Calculated properties

adlayer of cymene on Ru(10-11), 1.59 nm² cell, cymene: p-cymene; RPBE//rev-vdW-DF2 (remark: not checked against measurements; a forced packing, past saturation); average adsorption energy per adsorbate at a coverage of 2.5 nm⁻² (negative if bound): 1.14 eV